First-principles data

Q: What does SCAN give for Na3(CN2)(N3) (space group Pm-3m)?
A: The magnetic moment is 0.00 Bohr magnetons per atom.

Task: estimate the r2SCAN result for Cs₂ThNi₆P₆ (space group I4/mmm, #139).
Answer: magnetic moment 0.00 Bohr magnetons per atom